Computed values

Q: What does PET-OMat-S (machine-learned potential) give for CuAu-ordered GaP0.5As0.5?
A: The mean atomic volume is 22.3 Å³ per atom.